Calculated properties

GaSF, Sn_Ga in a sheet, 1 of 12 replaced by HSE06 hybrid DFT (remark: doubtful) => ionization potential 6.99 eV
YAgSe2 [P-3m1], (11-20) surface, 16.1 Å film by optB88-vdW => ionization potential 5.42 eV
ZnVO₃(001) slab [P1̄], film 15.0 angstroms in thickness by DFT (PBEsol) => ionization potential 4.73 eV
Pt2S3Se [C2/m], sheet, 1 layer by r²SCAN+D3(BJ) => ionization potential 6.34 eV